Computed values

We ran r2SCAN meta-GGA on scandium-doped wurtzite GaN (33.3% of cation sites) ((0001) film, +3% biaxial strain, one Ga₃₂Sc₁₆N₄₈ SQS, single-domain) (remark: not checked against measurements) and found that its elastic constant C11 is 257 GPa, its elastic constant C12 is 115 GPa, its elastic constant C13 is 110 GPa, its elastic constant C33 is 175 GPa and its elastic constant C44 is 92 GPa. When the F–N complex (Fᵢ–N_O) in monoclinic HfO₂ (charge -1, spin 1/2, on the O site with 3 Hf at a mean 2.08 Å, about C1 symmetry, nucleus: Hf with 6 O at 2.07 to 2.31 Å, 1 N at 2.10 Å and 1 F at 2.25 Å, 2.1 Å from the atom with the most spin) is calculated with HSE06 hybrid DFT (remark: this charge is never the stable one; the isotropic part lacks core polarization), the principal ¹⁷⁷Hf hyperfine value (smallest in size) is 1.14 MHz, the principal ¹⁷⁷Hf hyperfine value (middle in size) is 1.75 MHz and the principal ¹⁷⁷Hf hyperfine value (largest in size) is 8.41 MHz.